Computed values

## SiC (polytype 4H, P63mc) with 3.8×10²⁰ cm⁻³ of Bi impurities at 0.781% occupancy of the C sublattice, periodic array of neutral dopants, site beside 4 Si (hexagonal), at the undoped r2SCAN lattice, site symmetry 3m, no spin-orbit coupling
TASK on r2SCAN geometries results
remark: not checked against measurements; another form is close in energy, and other methods may prefer it; its carriers are neither clearly free nor bound
energy shift on doping of the lowest component of the split valence band maximum in the majority-spin channel: -0.062 eV
weight of the valence band maximum (VBM) state in its lowest split level, majority spin: 77 %
shift due to doping of the second-lowest majority-spin level arising from the splitting of the valence band maximum (VBM): 0.566 eV
spectral weight of the second-lowest-energy component of the split valence band maximum in the majority-spin channel: 15 %

## an extra Ta atom in amorphous Al2O3, charge +3, Fermi level at mid-gap, mean over cells' lowest sites
PBEsol on r2SCAN geometries results
remark: not checked against measurements; a learned potential made the glass
insertion energy relative to bulk Ta: 1.23 eV
solution energy relative to a free Ta atom: -7.70 eV